With SOGGA, we obtain for niobium carbide (Nb<sub>3</sub>C<sub>2</sub>) in P4/mbm, no. 127 a ΔH<sub>f</sub> of -0.29 eV/atom.
Calculations on Cd2Hg2ZnTe5 in Cm with DFT-r2SCAN yield a ΔH<sub>f</sub> of -0.41 eV/atom.
Calculations on WV<sub>3</sub>S<sub>6</sub>Te<sub>2</sub> in P3m1, no. 156 with MS0 (remark: doubtful: it includes the strain energy of another functional's geometry) yield a ΔH<sub>f</sub> of -0.70 eV/atom.
With DFT-r2SCAN, we obtain for Cs<sub>2</sub>KMoBrF<sub>5</sub> in I4mm, no. 107 a ΔH<sub>f</sub> of -2.69 eV/atom.
With PET-OMat-S (machine-learned potential), we obtain for hafnium phosphide (Hf<sub>3</sub>P<sub>4</sub>) in I-43d, no. 220 a ΔH<sub>f</sub> of -1.00 eV/atom.
Calculations on LaZrNO<sub>2</sub> in I2<sub>1</sub>2<sub>1</sub>2<sub>1</sub>, no. 24 with DFT-r2SCAN (remark: doubtful: two programs disagree under PBEsol) yield a ΔH<sub>f</sub> of -3.06 eV/atom.
Calculations on Zr<sub>3</sub>RuPd<sub>2</sub>Al<sub>3</sub> intermetallic in P-62m, no. 189 with r2SCAN-L (remark: doubtful: it includes the strain energy of another functional's geometry) yield a ΔH<sub>f</sub> of -0.69 eV/atom.
Calculations on Mg<sub>2</sub>LaYNi<sub>4</sub>Ga<sub>4</sub> in C2/m, no. 12 with DFT-r2SCAN yield a ΔH<sub>f</sub> of -0.50 eV/atom.
Calculations on ZnIr<sub>2</sub>Sn<sub>2</sub> intermetallic in P-3m1, no. 164 with r2SCAN+D3(BJ)-ATM yield a ΔH<sub>f</sub> of -0.25 eV/atom.
Calculations on platinum lead fluoride (PtPbF<sub>6</sub>) in R-3, no. 148 with DFT (LDA) (remark: doubtful: it includes the strain energy of another functional's geometry) yield a ΔH<sub>f</sub> of -1.95 eV/atom.
With RPA@r2SCAN, we obtain for potassium carbodiimide (K<sub>2</sub>CN<sub>2</sub>) in C2/m, no. 12 a ΔH<sub>f</sub> of -0.52 eV/atom.
Calculations on Rb3KS2 in P-4m2 with BLYP yield a ΔH<sub>f</sub> of -1.13 eV/atom.
Calculations on Mg<sub>3</sub>Ir<sub>2</sub>RhGa<sub>3</sub> intermetallic in P-62m, no. 189 with DFT (LDA) yield a ΔH<sub>f</sub> of -0.50 eV/atom.
With TPSS, we obtain for HfTiAu<sub>2</sub> intermetallic in P4mm, no. 99 a ΔH<sub>f</sub> of -0.49 eV/atom.
Calculations on indium aluminum arsenide (In<sub>3</sub>AlAs<sub>4</sub>) in Pmm2, no. 25 with DFT-HSE06 yield a ΔH<sub>f</sub> of -0.42 eV/atom.
Calculations on BaCaAg<sub>2</sub>AsP in C2/m, no. 12 with DFT-r2SCAN yield a ΔH<sub>f</sub> of -0.89 eV/atom.